{"formula": "ordered Zr₁.₅Ti₀.₅PbN", "sg": "No. 156", "xc": "r²SCAN", "calculated bandgap [eV]": 0.00}
{"formula": "Cs₂BaF₄", "sg": "No. 139", "xc": "r2SCAN+rVV10", "net magnetization [μB/atom]": 0.00}
{"formula": "RbTiF₅", "sg": "No. 59", "xc": "r2SCAN, of the electrons alone, at long wavelengths", "RI": 1.527, "birefringence δ": 0.037}
{"formula": "LiSb₃O₄Br₂", "sg": "No. 38", "xc": "r²SCAN", "calculated density [g cm⁻³]": 5.61, "cohesive energy Ec [eV per atom]": 3.69}
{"formula": "YSb₂O₄I", "sg": "No. 123", "xc": "r²SCAN", "net magnetization [μB/atom]": 0.00}
{"formula": "CaGa2SiO6", "sg": "C2", "xc": "r²SCAN", "highest hole effective mass in any crystal direction [m_e]": 8.68, "splitting between the top two valence bands at the VBM [eV]": 0.45, "minimum CB to CB+1 separation ΔE_min around the CBM [eV]": 2.87, "smallest separation ΔE_min to the next band for near-edge hole states [eV]": 0.26, "magnitude of the exchange splitting of the conduction band edge [eV]": 0.00, "energy separation between the VBM and the opposite-spin valence band edge [eV]": 0.00}
{"formula": "ErSc₃O₆", "sg": "No. 7", "case": "NM calculation", "xc": "r²SCAN", "remark": "4f levels left out", "calculated Eg (direct) [eV]": 4.75}
{"formula": "CaInBr₃", "sg": "No. 63", "xc": "r2SCAN+rVV10 with independent particles and HSE06's gap, at long wavelengths", "IPA birefringence Δn(0) in the static limit": 0.015, "zero-frequency IPA refractive index n(0)": 2.03}
{"formula": "LaNiC₂", "sg": "No. 38", "xc": "r²SCAN", "calculated density [g cm⁻³]": 6.61, "cohesive energy Ec [eV per atom]": 6.30, "electronic density of states at the Fermi level N(EF) [per eV per atom]": 0.506}
{"formula": "Nb5B3C", "sg": "Cmcm", "xc": "r²SCAN", "mean atomic volume [A^3/atom]": 12.4}
{"formula": "TiP₂S₇", "sg": "No. 5", "xc": "r2SCAN+rVV10", "calculated density [g cm⁻³]": 2.22, "energy relative to the most stable decomposition products [meV per atom]": 3, "cohesive energy Ec [eV per atom]": 3.97}
{"formula": "BaCuO3", "sg": "Pm-3m", "xc": "r2SCAN+rVV10", "calculated density [g cm⁻³]": 6.78, "cohesive energy Ec [eV per atom]": 4.51, "electronic density of states at the Fermi level N(EF) [per eV per atom]": 0.671}
{"formula": "KTlWO₄", "sg": "No. 12", "xc": "r2SCAN+rVV10", "formation enthalpy [eV per atom]": -2.07}
{"formula": "Nb2O5", "sg": "I-4", "xc": "HSE", "calculated Eg (direct) [eV]": 3.85, "lab value": "Nb2O5 (orthorhombic, Pbam): band gap = 3.5 eV"}
{"formula": "Li₂SrBi₂", "sg": "No. 129", "xc": "r2SCAN+rVV10", "mean atomic volume [A^3/atom]": 26.6}
{"formula": "KSbO₂", "sg": "No. 57", "xc": "HSE", "calculated Eg (direct) [eV]": 3.76}
{"formula": "YRh₃Si₂", "sg": "No. 66", "xc": "r2SCAN+rVV10", "net magnetization [μB/atom]": 0.00}
{"formula": "ThMgNi₄", "sg": "No. 216", "xc": "r²SCAN", "mean atomic volume [A^3/atom]": 14.6}
{"formula": "YTiNbO₆", "sg": "No. 11", "xc": "HSE", "calculated Eg (direct) [eV]": 4.48}
{"formula": "LaRuGeSi", "sg": "Cmcm", "xc": "PBEsol, quasi-harmonic to first order", "PBEsol coefficient of linear thermal expansion (CLTE) at 300 K, averaged over the three axes [ppm/°C]": 8.8, "PBEsol mean coefficient of linear thermal expansion (CLTE) between 300 and 1000 K [ppm/°C]": 9.3, "PBEsol Grüneisen parameter γ at 300 K": 1.48}
{"formula": "Sr(IO₃)₂", "sg": "No. 43", "xc": "G₀W₀@r2SCAN (with r2SCAN's spin-orbit coupling added)", "minimum vertical band gap from one-shot GW with spin-orbit coupling [eV]": 6.42, "calculated difference between the direct and fundamental band gaps (G0W0+SOC) [eV]": 0.09}
{"formula": "CsNa₂AsS₄", "sg": "No. 121", "xc": "r²SCAN", "ε_inf": 3.59}
{"formula": "NaGaAs", "sg": "No. 129", "xc": "r²SCAN", "mean atomic volume [A^3/atom]": 23.4}
{"formula": "ThSbTe", "sg": "No. 129", "xc": "r2SCAN+D4", "formation enthalpy [eV per atom]": -1.23}